Simulation summary

Compound; System; Theory; Remark; Bader charge q of the aluminum atom [e]; Minimum bond length of the Al atom to the surface [Å]
AlN(0001), with three F for every four top Al atoms; top Al atom (originally bonded to 3 N and 3 F), 1.33 nm² supercell; r²SCAN+rVV10; the polar slab has an unscreened field; 2.57; 1.96